Simulation summary

GeSe₂ in P2₁/c, #14, on the lattice of SiSe2
functional: r²SCAN+D3(BJ)
theoretical E_g^dir: 1.692 eV

IrNiCu₂ in C2/m, #12
functional: PET-OMat-S (machine-learned potential)
E_f: 0.06 eV per atom

Pb₂NbIrO₆ in Fm3̄m, #225
functional: LDA
isotropic Poisson ratio (VRH): 0.420
longitudinal wave speed c_L in a polycrystal: 5.036 km/s
speed of sound (shear waves, polycrystal): 1.866 km/s
Debye temperature Θ_D from the average sound velocity: 272.1 K

Rb₃TaTe₄ in I4̄3m, #217, +2.4% biaxial strain in the (001) plane
functional: DD-PBE0
theoretical E_g^dir: 2.592 eV

HfTaWN₃ in P3m1, #156
functional: PET-OMAD-S (machine-learned potential)
c44: 187.3 GPa
isotropic Poisson ratio (VRH): 0.356
longitudinal wave speed c_L in a polycrystal: 5.566 km/s
speed of sound (shear waves, polycrystal): 2.631 km/s
Debye temperature Θ_D from the average sound velocity: 401.9 K

Sn2Si5C in I-4, +1.2% biaxial strain in the (001) plane
functional: GFN1-xTB (tight binding)
E_strain: 2.228 meV/atom
average in-plane stress (σ_xx + σ_yy)/2 (tensile > 0): 1.446 GPa

Zn₄MnSe₄Te in I4̄, #82, on the lattice of Cd4MnSe4Te
functional: PBEsol+DMFT
theoretical bandgap energy: 1.32 eV

RbKLi2Cd2Te4 in C222
functional: r²SCAN
electron band mass: 0.19 m_0

As6WO12 in R-3
functional: PET-OMat-S (machine-learned potential)
Hill-averaged shear modulus G_H: 4.48 GPa
VRH-averaged elastic modulus E: 10.06 GPa
c11: 7.85 GPa
c12: 1.29 GPa
c13: 1.32 GPa
c33: 19.80 GPa

MgMo₅Se₈ in F4̄3m, #216, on the lattice of MgCr5Se8
functional: PBEsol
average distance from each atom to its closest neighbor: 2.427 Å
average distance from the Mo site to the atoms in its nearest-neighbour shell: 2.540 Å

C₆H₁₀ClNPbS₂ in P1̄, #2
functional: HSE06+D3
volume per atom: 12.1 Å3/atom

Rb₂NaTa₃O₉ in P3̄m1, #164
functional: TM
remark: doubtful: it includes the strain energy of another functional's geometry
E_f: -2.67 eV per atom

HfZrTi2C2N2 in C2/m
functional: PBEsol
volume per atom: 10.9 Å3/atom

BaCrO4 in Pnma
functional: r²SCAN
strong-absorption onset (α = 10 μm⁻¹): 3.076 eV
R at 589 nm: 16.33 %
refractive index at a wavelength of 589 nm: 2.357
extinction coefficient at 589 nm: 0.000
refractive index at a wavelength of 193 nm: 2.349
experiment: refractive index = 1.96 (hashemite, at 589 nm, orthorhombic)

anticotunnite Li₂O
functional: PBEsol+D3(BJ)
remark: doubtful
reciprocal of the direction-averaged inverse hole effective mass: 1.496 m_0

SiPb in I4̄m2, #119
functional: AM05
E_f: 0.53 eV per atom